{"formula": "Mo(110), with half a layer of O in threefold hollows (2×1)", "case": "Cl atom (bonded to 3 Mo of the surface; one of 2 alike) of reacted Si2Cl6 (split into Cl4Si2 (on O) and 2 × Cl (on Mo)), coverage 0.89 per nm²", "xc": "r²SCAN+rVV10", "remark": "other products may be lower", "shortest Cl–Mo bond length to the surface [Å]": 2.48, "maximum Cl–Mo bond distance to the substrate [Å]": 2.63, "height h above the top non-H atom of the adsorbate-free slab [Å]": 0.8}